Compound	Symmetry	System	Functional	Remark	Result
aluminum	Fm-3m	random distribution of P on the Al sublattice, concentration of 5.8 per 100 host sites	GGA-PBEsol	-	typical distance from P to the nearest P 3.56 Å; typical distance from P to the nearest Al 2.58 Å; typical distance from Al to the nearest Al 2.80 Å
cobalt disilicide	Fm-3m	random distribution of P on the Si sublattice, 2.9 defects per 100 lattice sites, i.e. 4% of the Si sublattice	GGA-PBEsol	-	typical distance from P to the nearest P 4.15 Å; typical distance from P to the nearest Co 2.23 Å; typical distance from P to the nearest Si 2.66 Å; typical distance from Co to the nearest Co 3.73 Å; typical distance from Co to the nearest Si 2.29 Å; typical distance from Si to the nearest Si 2.63 Å
Ru	P63/mmc	randomly placed P atoms on Ru sites, 3.1 per 100 lattice sites	GGA-PBEsol	-	typical distance from P to the nearest P 3.82 Å; typical distance from P to the nearest Ru 2.54 Å; typical distance from Ru to the nearest Ru 2.61 Å
cobalt monosilicide	P2<sub>1</sub>3	random distribution of P on the Si sublattice, 3.1 defects per 100 lattice sites, i.e. 6% of the Si sublattice	GGA-PBEsol	-	typical distance from P to the nearest P 3.66 Å; typical distance from P to the nearest Si 2.73 Å; typical distance from P to the nearest Co 2.25 Å; typical distance from Si to the nearest Si 2.69 Å; typical distance from Si to the nearest Co 2.30 Å; typical distance from Co to the nearest Co 2.69 Å
amorphous Rh80P20	-	melt-quenched	GGA-PBEsol	a learned potential made the glass	typical distance from P to the nearest P 3.46 Å; typical distance from P to the nearest Rh 2.26 Å; typical distance from Rh to the nearest Rh 2.61 Å
nickel disilicide	Fm-3m	random distribution of P on the Si sublattice, 5.8 defects per 100 lattice sites, i.e. 9% of the Si sublattice	GGA-PBEsol	-	typical distance from P to the nearest P 3.77 Å; typical distance from P to the nearest Ni 2.32 Å; typical distance from P to the nearest Si 2.69 Å; typical distance from Ni to the nearest Ni 3.79 Å; typical distance from Ni to the nearest Si 2.33 Å; typical distance from Si to the nearest Si 2.67 Å